Calculated properties

HSE06 on r²SCAN geometries predicts that c-Si (Fd-3m) containing 1.5×10²¹ Zn atoms per cm³ on lattice sites (3.12 at.%) (periodically repeated neutral dopants, lattice constants fixed at the undoped r2SCAN values, no SOC) (remark: this method missed its lab check) has a computed hole-induced band gap change in the pristine host (jellium model, equal carrier density) of 0.006 eV, an optical effective mass for the same hole doping modelled by a uniform neutralising background instead of dopants of 0.429 m0 and a bare plasma energy of the undoped host with the same number of holes in jellium of 3.16 eV.